With HSE06 on r2SCAN geometries, we obtain for an In atom (bonded to 6 O; 3.21 Å from the defect) at interstitial H (charge +1; as a hydroxyl; nearest metals Ga at 2.4 Å, Zn at 2.7 Å, In at 2.7 Å, Ga at 2.8 Å and In at 3.2 Å) in amorphous In-Ga-Zn-O (In:Ga:Zn = 3:2:1) (remark: such values missed their lab check, which had only other elements; a learned potential made the glass) an indium-115 quadrupolar coupling C_Q of 350 MHz.
With DFT-LDA, we obtain for antipolar Pbca-HfO2 with 6.25% of the host cations replaced by tin (lattice-matched to the polar phase's (001) plane under +2% biaxial strain, own minimum-energy orientation, cation disorder from a single Hf30Sn2O64 SQS) (remark: not checked against measurements) a shortest edge length of the pseudo-cubic unit cell of 4.871 Å, an intermediate pseudocubic lattice parameter of 5.077 Å and a longest cell edge in the pseudocubic setting of 5.290 Å.
Calculations on wurtzite AlN with 16.7% Ca and 16.7% Ti on the cation sublattice (Al32Ca8Ti8N48 SQS (one configuration), (0001) film strained biaxially by -3%, homogeneous +P to -P or reverse switching through the layered hexagonal structure) with r2SCAN+rVV10 yield a volume per cation at the transition state of 21.33 Å^3, a transition-state c/a ratio of 1.573 and a calculated energy gap (at the transition state) of 1.55 eV.
Calculations on the reaction Si2H6* → 2 SiH3* on Co/Si-terminated CoSi(100) precovered with 1.9 (EtCp) per nm² (surface cell area 1.56 nm²) with optB88-vdW//rev-vdW-DF2 (remark: the same calculation in rev-vdW-DF2 missed its lab check on clean surfaces' barriers; the barrier may be too high, as the path starts above the reactants' lowest state; a lower path, on which other bonds change too, may exist; the clean surface's value is doubtful; the clean surface's cell may differ in width) yield a change in transition-state energy from the clean surface, with both energies relative to the gas of 0.59 eV.
With rev-vdW-DF2//r2SCAN+rVV10, we obtain for the reaction N-H* + ScCp3 → N-Sc(C5H5)2* + CpH (first ligand exchange) on β-Si3N4(0001) with NH2 at 6.0 × 10¹⁴ cm⁻² and NH at 6.0 × 10¹⁴ cm⁻² (1.50 nm² supercell) (remark: not checked against measurements; a ligand has slipped in that state) a pre-reaction adsorption energy (negative = energetically favorable) of -0.83 eV.
With HSE06 hybrid DFT, we obtain for a Pb-for-Al substitution (PbAl) in ordered AlSb0.125As0.875 [F-43m] (ordered alloy, 16e site, 4 As neighbours at a mean 2.48 Å) (remark: this method missed its lab check on levels) a ZPL position for hole capture by a center of charge 0 of 1.20 eV, a Franck–Condon shift for hole capture at charge 0 of 0.20 eV, an average phonon energy ⟨ħω⟩ for hole trapping at a defect of charge 0 of 33 meV, a HR factor S, lower limit (h⁺ capture, charge state 0) of 5.9, a classical hole capture barrier from the configuration coordinate diagram (initial charge 0) of 1.27 eV and a vertical emission energy for radiative hole capture by the 0 state of 1.01 eV.
With rev-vdW-DF2, we obtain for SiCl4 adsorbed on Ni-terminated δ-Ni2Si(100) (axes b < a < c) precovered with 22.9 Ni per nm² (1.05 nm² cell) (remark: this method missed its lab check on clean surfaces) a ΔE_ads (negative for stable adsorption) of -0.91 eV and a change in adsorption energy relative to the clean surface (positive = weaker binding) of 0.03 eV.
Calculations on the Ti-N pair (Ti on Rh's site and interstitial N) in Rh [Fm-3m] (108-site supercell, 3.38 Å apart, sharing 3 host neighbours, N beside 6 Rh) with PBEsol on rescaled r2SCAN geometries (remark: not checked against measurements; the interaction reaches far, so further shells and periodic images may matter) yield a binding energy (positive for attraction) of 0.109 eV.
With ωB97M-V/SMD//B3LYP-D4, we obtain for the second intermediate in the aqueous cleavage of the Si-Sb bond of SiF3-SbH2 (a cluster model of antimony-doped silicon) by water (3 further explicit waters, in pure water, associative path; at this point: with the bond broken and a new group on the center) a net atomic charge of the silicon centre from intrinsic atomic orbitals of 2.12 e, an IAO charge on the leaving Sb of -0.46 e and a new-bond Si–O Wiberg index of 0.84.
Calculations on the Si-C bond-breaking step in wet etching of low-k SiCOH (modeled by the Si(OH)3-CH3 cluster) by aqueous HF2⁻ (with 6 extra explicit water molecules and 1 M etchant, via an associative route) with ωB97M-V/C-PCM//B3LYP-D4 (remark: this method missed its lab check) yield a reactant-complex free energy at 25 °C, referenced to the free reactants of 11.4 kJ/mol, an activation free energy from the separated reactants to the first transition state (Si–F bond formation) at 25 °C of 76.0 kJ/mol, a free energy of the adduct intermediate relative to the isolated reactants at 25 °C of 46.7 kJ/mol, a ΔG(isolated reactants → transition state 2) for Si–C cleavage accompanied by H transfer at 25 °C of 153.2 kJ/mol and a G(product complex) − G(separated reactants) at 25 °C of -93.0 kJ/mol.
Calculations on a t-Hf0.5Zr0.5O2 (101) slab in vacuum (P42/nmc, 6 cation layers) (indexed on a 3.6 × 3.6 × 5.2 Å cell, Hf and Zr in alternate planes, bare, 2 Sc for Hf and 1 O vacancy per 45 Å² cell, dopants in the second cation layer) with LDA on r2SCAN+rVV10 geometries (remark: not checked against measurements; the doped film is only metastable) yield a Sc substitution energy, bixbyite-structure Sc2O3 consumed and monoclinic HfO2 produced of -0.071 eV per Sc and a vacuum-level offset of the doped film minus that of the undoped film (dopant-side face relative to the opposite face) of -0.89 eV.
With optB88-vdW//rev-vdW-DF2, we obtain for the reaction AlH(CH3)2* → Al(CH3)2* + H* on Al/Sc-terminated Al3Sc(111) precovered with 3.0 (Cp) per nm² (surface cell area 2.03 nm²) (remark: this method puts whole depositions too far uphill; the surface itself rearranges; may include a further rebuilding of the surface) a ΔE of reaction with adsorbates at infinite separation of -0.16 eV.